First-principles data

With PBEsol on r²SCAN+rVV10 geometries, we obtain for a polar orthorhombic Hf0.5Zr0.5O2(001) thin film (space group Pca2_1) with silicon-terminated CoSi2(001) top and bottom electrodes shorted together (8 cation planes thick, ordered alloy, fluorite-type CoSi2 strained to fit the film, abrupt single-domain model, polarization counted from cubic fluorite, with 1 O removed for each outermost cation at its top interface) (remark: not checked against measurements; the electrode is strained by up to 5.1%) a change in mean electron barrier of both interfaces on polarization reversal (Pup − P_down) of -0.57 eV and an energy per unit area for upward polarization relative to downward of 0.86 J m-2.

Calculations on intact adsorbed GaCl3 on a-SiO2 functionalized with OH at 4.1 groups/nm² (coverage 0.69 × 10¹⁴ cm⁻²) with r²SCAN on r²SCAN+rVV10 geometries (remark: one small patch, and a learned potential made the glass; the surface is metastable, as it has a lower form) yield an adsorbate-induced VL shift vs. the surface before adsorption of 0.67 eV.

Calculations on Ru(C2H5)Cp(CO)2 adsorbed on Ru(10-11) with r²SCAN+rVV10//rev-vdW-DF2 (remark: the same calculation in rev-vdW-DF2 missed its lab check on binding energies; some starts fell apart, so it may be short-lived) yield a Gibbs free energy change on adsorption (harmonic) at 200 °C and 10 Pa of -2.39 eV, a Gibbs free energy change on adsorption (harmonic) at 300 °C and 10 Pa of -2.07 eV and a Gibbs free energy change on adsorption (harmonic) at 400 °C and 10 Pa of -1.74 eV.

Calculations on gaseous [BFCl2]2 with PBE0-D3(BJ) yield an electric dipole moment of 0.46 D, an E(HOMO) of -9.46 eV, a computed frontier orbital energy gap of 8.24 eV, a vibrational zero-point energy of 49.8 kJ mol⁻¹, a standard absolute molar entropy, 298 K of 437 J/(mol K) and a harmonic wavenumber of the strongest infrared band of 999 1/cm.

With ωB97M-V//ωB97X-D3(BJ), we obtain for gaseous AlMe2(nPr) (name: dimethyl(propyl)aluminium) a C 2p character of the vertically ionized orbital of 73 %, a H 1s character of the vertically ionized orbital of 12 %, an Al 3p character of the vertically ionized orbital of 9 % and a root-mean-square (RMS) radius of the orbital from which the electron is removed in vertical ionization of 2.0 Å.

With HSE06, we obtain for an Au-on-Si substitution in 4H-silicon carbide (Si(h) site, total magnetization 3 μ_B (q = 0) and 2 μ_B (q = -1)) a mass-weighted atomic displacement between the relaxed 0 and -1 charge states of 1.07 amu^½ Å and a ΔR_max between charge states 0 and -1 of 0.06 Å.

Calculations on one Ca atom on free-standing monolayer 1H-WSe2 with one W vacancy (where it lands from above, in a periodic sheet of 80 atoms) with r²SCAN+rVV10 yield a highest occupied level relative to vacuum on the atom side of -4.21 eV and an ε_LUMO relative to E_vac on the atom's side of -3.81 eV.

Calculations on Cl⁻ production by DEA to gas-phase PdCl2 with PdCl as the neutral fragment with CCSD(T)//ωB97X-D3(BJ) (remark: not checked against measurements) yield a 0 K thermochemical threshold energy of -1.34 eV.

With r2SCAN, we obtain for slip by 1/3[-12-10] on (10-10) in aluminum nitride in P63mc (glide between the more closely spaced pair of atomic layers, 0.90 Å apart) (remark: not checked against measurements) an unstable stacking fault energy γ_usf with in-plane relaxation also allowed of 3831 mJ/m² and a fractional slip displacement at the energy maximum, with lateral as well as normal relaxation of 0.5.

With ωB97M-V/SMD//B3LYP-D4, we obtain for the aqueous-phase reaction in which peroxyacetic acid oxidizes the Si–H bond of the silicon model cluster Si(SiH3)F2–H (3 additional explicit water molecules, 1 M etchant, stepwise oxidation) (remark: this method missed its lab check; the change with temperature is unreliable) a ΔG‡(80 °C, largest rise from reactants or any earlier minimum) of 86.5 kJ mol⁻¹ and a log10 of the pseudo-first-order Eyring rate constant per bond in s⁻¹ at 80 °C and 1 mol/L etchant of 0.1.

With rev-vdW-DF2, we obtain for a 5-atom Mo cluster on monolayer 1T-SnS2 (unreacted with the surface) (remark: the same calculation in r2SCAN+rVV10 missed its lab check; a much lower form may have been missed; a larger cell may hold a lower, longer shape; rests on an intact structure that is metastable against reacting with the surface; the flat form isn't level) an energy of the heaped or upright form less the flat-lying form of -0.67 eV.

Calculations on gaseous InMe2(AsH3) (name: (arsine)dimethylindium) with r²SCAN-D4//ωB97X-D3(BJ) (remark: not checked against measurements) yield a VIE of 6.24 eV, an adiabatic ionisation energy of 5.38 eV, a vertical electron affinity of 0.59 eV, an adiabatic electron affinity of 1.14 eV and a VDE of the anion of 1.52 eV.

With r²SCAN+rVV10, we obtain for the short-circuited TiN(111)/wz-Al0.67Sc0.33N(0001)/TiN(111) heterostructure with each electrode terminated by its Ti plane (8 cation planes thick, ordered alloy with zigzag chains of the rarer cation, rock-salt TiN strained to fit the film, abrupt single-domain model, with 1/3 N removed for each outermost cation at its top interface, polarized toward the top interface, at the interface that the polarization points toward) (remark: not checked against measurements; the electrode is strained by up to 5.6%) an interlayer spacing between the last cation layer of the film and the first electrode layer of 2.52 Å, an out-of-plane buckling of the electrode's atomic layer adjacent to the film of 0.20 Å, an areal Bader charge density of the nearer half of the electrode of 0.70 e/nm², a mean Bader charge on the outermost nitrogen atoms of the film of -2.31 e and a z(outermost N) − z(outermost cations) in the film (z pointing outward) of -0.73 Å.

With PBE0-D3(BJ) on r²SCAN+rVV10 geometries, we obtain for the reaction Al-O + HCl → Al-Cl + H-O of one molecule with one Al-O bond in Al2O3 (amorphous) (breaking one 1.76 Å bond picked to give a low-energy product, where the target Al has 4 bonds to O and the outgoing O has 3 to Al, the breaking one meeting the others at 97° and 128°) (remark: a learned potential made the glass; the molecule splits at another bond first; the attacked bond doesn't fully break) a computed zone-center band gap of the reacted supercell of 6.28 eV.

Calculations on *CH2CCH + *O → *CHCCH + *OH on Mo(110) with RPBE//rev-vdW-DF2 (remark: not checked against measurements) yield a surface reaction energy ΔE, each adsorbate in its own cell of 0.94 eV.

With r²SCAN+rVV10//rev-vdW-DF2, we obtain for the dissociation of adsorbed SiH3 into adsorbed SiH2 and adsorbed H on the Ru/Si-terminated (110) surface of CsCl-type RuSi (remark: the same calculation in rev-vdW-DF2 missed its lab check) an activation energy (Ea) relative to the adsorbed reactant state of 0.72 eV.

Calculations on the ligand transfer O* + COCl2 → O-COCl* + Cl*, which hands Cl to a top Ga atom (originally bonded to 3 O) on adsorbate-free β-Ga2O3(010) (periodic surface cell, 1.37 nm² in area) with transition-state theory on HSE06-D3(BJ)//r²SCAN+rVV10 (remark: not checked against measurements; the surface is metastable, as it has a lower form) yield a log10(k/s⁻¹) from the adsorbed state at 150 °C of 8.4, a log10(k/s⁻¹) from the adsorbed state at 250 °C of 9.1 and a log10(k/s⁻¹) from the adsorbed state at 350 °C of 9.6.

With PBEsol on rescaled r²SCAN geometries, we obtain for a free-standing 1.73 nm thick (100) film of Ir in Fm-3m (9 atomic layers) (remark: not checked against measurements) an E − E_bulk per atom at 0 K of 0.334 eV per atom and an excess energy per unit nominal surface area at 0 K of 3.28 J m-2.

Calculations on the etch reaction HfF4(s) + CF3COOH(g) → HfF3(CF3COO)(g) + HF(g) of bulk solid phase of HfF4 in C2/c with ωB97M-V//r²SCAN+rVV10 (remark: only r2SCAN+rVV10 has a lab check's verdict) yield an overall ΔE per removed atom of 3.00 eV.

With PBE0-D3(BJ), we obtain for the gas-phase reaction MoCpH(CO)3 → MoCpH(CO)2 + CO (remark: this method missed its lab check; a ground state's spin is unsure) a bond dissociation enthalpy, ΔH_298 of 230.3 kJ mol⁻¹ and a reaction entropy at a temperature of 298 K and a pressure of 1 bar of 149 J/(mol K).

Calculations on HfCl4 adsorbed on a full inhibitor layer of butylamine (bound by BuNH2 + OH* → C4H10N* + H2O; 4.2 per nm²) on amorphous HfO2 with 6.7 OH per 100 Å² of surface (1.19 nm² of surface per supercell) with transition-state theory on r²SCAN+rVV10 (remark: not checked against measurements; it binds more strongly between the inhibitors; one patch of a glass that a learned potential made; rates may be too high at low temperature; with estimated vibrations) yield a kB T² d ln k_des/dT for molecular desorption at 250 °C of 0.67 eV, a base-10 logarithm of the Arrhenius A factor for non-dissociative desorption in s⁻¹ at 250 °C of 18.6, a log10 of the first-order rate constant for molecular desorption in s⁻¹ at 150 °C of 10.6 and a log10 of the first-order rate constant for molecular desorption in s⁻¹ at 250 °C of 12.1.

With HSE06 on r²SCAN geometries, we obtain for an O atom (bonded to 3 In and 1 Zn; 3.64 Å from the defect) at interstitial H (charge -1; as a hydroxyl; nearest metals Zn at 2.4 Å, In at 2.5 Å, In at 2.6 Å, In at 2.9 Å and In at 3.1 Å) in amorphous In-Ga-Zn oxide (In:Ga:Zn = 5:1:3) (remark: such values missed their lab check; a learned potential made the glass; it may ionize in a larger cell; metals trap two of the electrons, and in HSE06 such forms are almost never as stable as charge +1; includes a lasting rearrangement of the glass; the sign means little, as η is near 1) a ¹⁷O NMR quadrupolar coupling parameter C_Q of -2.26 MHz.

With r²SCAN+rVV10, we obtain for the reaction [C2H3O2]* + MoCl5 → Cl* + [C2H3O2]MoCl4* at a full inhibitor layer of acetic acid (bound by AcOH + OH* → C2H3O2* + H2O; 4.5 per nm²) on hydroxylated monoclinic ZrO2(-111), with 4.5 bridging OH per nm² (1.33 nm² cell) (remark: an unconfirmed saddle; other bonds change too) a reacting Mo-O distance at the transition state of 1.98 Å, a reacting Cl-Zr distance at the transition state of 2.65 Å, a reacting Mo-Cl distance at the transition state of 3.09 Å and a reacting O-Zr distance at the transition state of 3.59 Å.

With ωB97M-V//ωB97X-D3(BJ), we obtain for the gas-phase dissociation VI2 → VI + I (remark: not checked against measurements) a bond cleavage energy at 0 K of 3.17 eV.